Calculated properties

the H<sub>2</sub>O + GeF<sub>2</sub>(OH)(GeH<sub>3</sub>) reaction yielding GeH<sub>4</sub> + GeF<sub>2</sub>(OH)<sub>2</sub> in water (undissociated species, c = 1 mol/L, pure H2O as implicit solvent only) was studied in ωB97M-V/SMD//B3LYP-D4 (remark: checked against only a few measurements), where its Gibbs energy of reaction at 25 °C equals 14.6 kJ/mol and its electronic energy of reaction equals 30.4 kJ/mol.